DFT results

compound  case  functional  remark  initial-state In 1s binding energy relative to the average for indium in the defect-free film [eV]  initial-state indium 1s core-electron binding energy minus that of the same atom without the defect [eV]
amorphous InGaZnO4  In atom (bonded to 5 O; 3.42 Å from the defect) at interstitial H (charge -1; as H on metal; nearest metals Zn at 1.7 Å, Ga at 1.8 Å, Zn at 2.7 Å, Ga at 2.9 Å and Zn at 3.0 Å)  DFT (r2SCAN)  not checked against measurements; a learned potential made the glass; usually not the lowest form at this charge; without the cell's charged background, about 0.2 eV higher per unit of positive charge; with the core hole its sign may differ  0.17  -0.18